Calculated properties

Q: What does r2SCAN meta-GGA give for Cu substituting for Al at the Σ9 (221)[1-10] symmetric tilt grain boundary in CsCl-type NiAl (substituting for Al 2.3 Å from the boundary plane, one solute atom per 0.74 nm²) (remark: not checked against measurements)?
A: The solute segregation energy, referenced to a substitutional site in bulk NiAl (negative values favour segregation) is -0.12 eV.